Calculated properties

Compound  Space group  Case  Theory  Wave-like tunneling fraction of the lattice thermal conductivity at room temperature from the Boltzmann transport equation in r2SCAN with the mass of one element altered [%]  Four-phonon scattering fraction for heat-carrying modes at room temperature from the Boltzmann transport equation with r2SCAN and an altered atomic mass for one element [%]  Phonon MFP at 50% κ_L accumulation at room temperature from the r2SCAN BTE with the atomic mass of one element modified [nm]  Lattice thermal conductivity along the a axis at room temperature from the Boltzmann transport equation in r2SCAN with the atomic mass of one element changed [W/(m K)]  κ_L along b at room temperature (r2SCAN, phonon BTE, modified mass for one element) [W/(m K)]  Phonon thermal conductivity in the c direction at room temperature from the BTE with r2SCAN force constants and one element assigned a different mass [W/(m K)]
Zn₄TeS₃  #160  temperature: 300, grain: 20, mass of: Zn, mass: 112.4  Boltzmann equation in r2SCAN+rVV10, with Zn's mass set to 112.4  2.00  16.0  183.7  11.85  11.85  9.54
BaSb₂O₆  #162  temperature: 300, mass of: Ba, mass: 40.1  Boltzmann equation in r2SCAN, with Ba's mass set to 40.1  2.09  4.5  35.6  12.90  12.90  4.47
AlHg₂CuTe₄  #82  temperature: 300, grain: 20, mass of: Hg, mass: 65.4  Boltzmann equation in r2SCAN, with Hg's mass set to 65.4  4.30  27.1  78.5  2.24  2.24  2.19
MgInGaTe4  I-4  temperature: 300, mass of: Mg, mass: 114.8  Boltzmann equation in r2SCAN, with Mg's mass set to 114.8  1.00  9.0  68.0  4.45  4.45  2.64
Al₂GaN₃  #36  temperature: 300, mass of: Ga, mass: 27.0  Boltzmann equation in r2SCAN, with Ga's mass set to 27  0.51  2.0  405.1  238.50  255.84  242.05
Al₂GeTe  #122  temperature: 300, mass of: Al, mass: 69.7  Boltzmann equation in r2SCAN, with Al's mass set to 69.7  1.06  9.6  118.5  13.67  13.67  13.21
Mg2ZnS3  Cmc21  temperature: 300, grain: 20, mass of: Zn, mass: 112.4  Boltzmann equation in r2SCAN, with Zn's mass set to 112.4  1.35  7.8  224.0  10.07  10.32  12.77
NbNaS₂  #194  temperature: 300, grain: 20, mass of: Na, mass: 63.5  Boltzmann equation in r2SCAN, with Na's mass set to 63.5  0.50  18.0  31.2  15.27  15.27  4.15
AgHg2GaTe4  I-42m  temperature: 300, mass of: Hg, mass: 107.9  Boltzmann equation in r2SCAN+rVV10, with Hg's mass set to 107.9  16.30  37.7  10.8  0.74  0.74  0.64
Rh₂BaSi₉  #15  temperature: 300, mass of: Ba, mass: 28.1  Boltzmann equation in r2SCAN, with Ba's mass set to 28.1  3.45  3.4  78.1  8.01  5.15  9.17
Bi₂Se₃  #166  temperature: 300, mass of: Se, mass: 127.6  Boltzmann equation in r2SCAN+rVV10, with Se's mass set to 127.6  6.00  8.0  24.0  2.51  2.51  0.69
TaMgLaCaO₆  #7  temperature: 300, mass of: La, mass: 40.1  Boltzmann equation in r2SCAN, with La's mass set to 40.1  14.54  7.1  41.9  4.27  3.78  4.17
Be₂MgTe₃  #9  temperature: 300, mass of: Be, mass: 65.0  Boltzmann equation in r2SCAN+rVV10, with Be's mass set to 65  1.00  9.0  120.1  10.50  9.96  10.48
TaGaO₄  #12  temperature: 300, mass of: Ga, mass: 27.0  Boltzmann equation in r2SCAN, with Ga's mass set to 27  4.12  6.4  88.7  8.56  13.65  9.05
KSn3As3  Pnma  temperature: 300, mass of: K, mass: 85.5  Boltzmann equation in r2SCAN+rVV10, with K's mass set to 85.5  6.59  14.6  14.3  0.73  2.86  0.36
GaYTeO₆  #163  temperature: 300, mass of: Y, mass: 24.3  Boltzmann equation in r2SCAN, with Y's mass set to 24.3  4.44  2.1  59.2  13.60  13.60  9.61